DFT results

Crystal & System & Method & Remark & (-1/-2) charge transition level above the VBM of monoclinic HfO2 [eV] \\
\hline
O vacancy with Mg in place of Hf beside it near the interface of monoclinic HfO2(001) on amorphous SiO2 & 0.7 Å from interface 1 in m-HfO2 & TASK & one site in one model; one charge is only metastable; the same calculation in HSE06 missed its lab check & 5.87 \\